When KLiMgS2 [I-4m2] is calculated with r²SCAN+rVV10, the formation energy per atom is -1.56 eV/atom.
When AlB2-type B2Nb is calculated with r²SCAN, the formation energy per atom is -0.75 eV/atom. Experimentally, B2Nb (P6/mmm) has a formation enthalpy of -246.9 kJ/mol (hexagonal).
When GeMgO4Pb [Pnma] is calculated with r²SCAN+rVV10, the formation energy per atom is -2.04 eV/atom.
We ran r²SCAN on BCl4Na [I41/a] and found that its formation energy per atom is -1.39 eV/atom.
When Pd2CuGa [I4/mmm] is calculated with GGA-PBEsol, the formation energy per atom is -0.51 eV/atom.
We ran r²SCAN on InNaTe3Zn [Cc] and found that its formation energy per atom is -0.66 eV/atom.
We ran r²SCAN on InK2ScTe4 [P2/m] and found that its formation energy per atom is -1.12 eV/atom.
We ran r²SCAN on MoPd4Pt4 [I4/mmm] and found that its formation energy per atom is -0.16 eV/atom.
When HK [Pm-3m] is calculated with HSE06+D3, the formation energy per atom is -0.28 eV/atom. In experiments on HK (Fm-3m), the formation enthalpy is -57.86 kJ/mol.
We ran r²SCAN+rVV10 on Mg2N2Sr [P63/mmc] and found that its formation energy per atom is -0.90 eV/atom.
When BaClO2Sb [Cmcm] is calculated with r²SCAN+rVV10, the formation energy per atom is -2.39 eV/atom.
When Li3MoO4 [P-1] is calculated with r²SCAN, the formation energy per atom is -2.26 eV/atom.
When NbSe3 [P21/m] is calculated with r²SCAN+rVV10, the formation energy per atom is -0.77 eV/atom.
When F3Sb [Aea2] is calculated with PBE0, the formation energy per atom is -2.38 eV/atom. In the lab, F3Sb (orthorhombic, Ama2) shows a formation enthalpy of -915.5 kJ/mol (298 K).
When As2CsNbO8 [C2/m] is calculated with r²SCAN+rVV10, the formation energy per atom is -1.97 eV/atom.
When FLa2NSe [Cmme] is calculated with r²SCAN, the formation energy per atom is -2.73 eV/atom.
We ran GGA-PBEsol on NaPb2TbTl4 [I4/mmm] and found that its formation energy per atom is -0.20 eV/atom.
We ran r²SCAN+D4 on CeO4Th [P4/mmm] and found that its formation energy per atom is -4.00 eV/atom.
When Bi3CuLa5 [P63/mcm] is calculated with r²SCAN+rVV10, the formation energy per atom is -0.90 eV/atom.
We ran r²SCAN on Ag5Yb [P6/mmm] and found that its formation energy per atom is -0.14 eV/atom.
We ran r²SCAN on full-Heusler GaRu2Ta and found that its formation energy per atom is -0.66 eV/atom.
We ran r²SCAN on Bi2LuO8Re [Cm] and found that its formation energy per atom is -1.94 eV/atom.
We ran r²SCAN on NaHSO4·H2O [Cc] and found that its formation energy per atom is -1.45 eV/atom. Experiment gives it a formation enthalpy of -1420 kJ/mol for NaHSO4(H2O) (monoclinic, 298 K).
When LiCu5Be(BF4)F12 [P-1] is calculated with r²SCAN+rVV10, the formation energy per atom is -2.38 eV/atom.